- B diffusion along the coincidence interface of Mo(110) with Si-terminated 3C-SiC(111), matched at 6:5 surface cells, rotated by 19.5°, SiC strained by 2.3% and 0.2%: RPBE (remark: the same calculation in r2SCAN missed its lab check; an idealized interface) ΔE_sub of B relative to the most stable B state there 0.60 eV